Computed values

Within r²SCAN, BaCu4Al8 [I4/mmm, tetragonal] is found to have a quadrupole coupling size (Cu) of 11.2 MHz and a highest NQR line (Cu) of 5.98 MHz. Ag3SCl [P2_1, monoclinic] was studied in r²SCAN, where its quadrupole coupling size (Cl) equals 11.7 MHz and its highest NQR line (Cl) equals 6.23 MHz. Hf6N [P-31m, trigonal] was studied in r²SCAN, where its quadrupole coupling size (N) equals 0.179 MHz and its highest NQR line (N) equals 0.134 MHz. dolomite-type barium titanium borate was studied in r²SCAN, where its quadrupole coupling size (Ti) equals 4.49 MHz, its highest NQR line (Ti) equals 0.962 MHz, its field gradient Vzz (B) equals 2.71 ×10²¹ V/m², its field gradient's asymmetry (B) equals 0.00, its quadrupole coupling size (B) equals 2.66 MHz and its highest NQR line (B) equals 1.33 MHz. TaNb2Si6 [C222] was studied in r²SCAN, where its quadrupole coupling size (Nb) equals 19.7 MHz and its highest NQR line (Nb) equals 3.01 MHz. Within r²SCAN, Sr2ScHO3 [P4/nmm, tetragonal] is found to have a quadrupole coupling size (H) of 0.010 MHz and a highest NQR line (H) of 0.008 MHz. TiPtCu [I4mm] was studied in r²SCAN, where its quadrupole coupling size (Cu) equals 10.9 MHz and its highest NQR line (Cu) equals 5.46 MHz. Sr3AgBiO6 [R-3c, rhombohedral] was studied in r²SCAN, where its quadrupole coupling size (O) equals 4.75 MHz and its highest NQR line (O) equals 1.38 MHz. Within r²SCAN, ThZnPN [R-3m, rhombohedral] is found to have a quadrupole coupling size (Zn) of 7.35 MHz, a highest NQR line (Zn) of 2.21 MHz, a field gradient Vzz (P) of -0.49 ×10²¹ V/m², a field gradient's asymmetry (P) of 0.00, a field gradient Vzz (N) of -0.33 ×10²¹ V/m² and a field gradient's asymmetry (N) of 0.00. Within r²SCAN, U3Co3Sb4 [I-43d, cubic] is found to have a quadrupole coupling size (Sb) of 96.7 MHz and a highest NQR line (Sb) of 29.0 MHz. Within r²SCAN, Nb2Mn3Pt [R-3m, rhombohedral] is found to have a quadrupole coupling size (Mn) of 20.4 MHz and a highest NQR line (Mn) of 6.07 MHz. Within r²SCAN, SrMgCuGa2 [Imm2, orthorhombic] is found to have a quadrupole coupling size (Mg) of 1.26 MHz, a highest NQR line (Mg) of 0.367 MHz, a field gradient Vzz (Cu) of 3.20 ×10²¹ V/m², a field gradient's asymmetry (Cu) of 0.18, a quadrupole coupling size (Cu) of 17.0 MHz and a highest NQR line (Cu) of 8.56 MHz.